Computed values

Formula & Symmetry & Method & Remark & Energy of mixing ΔE_mix (reference states: CrSi2 and WSi2, both in space group Fddd) [meV/atom] \\
\hline
CrWSi4 & F222 & optB88-vdW & doubtful: the cell and its end members may not have kept one structure & 21.34 \\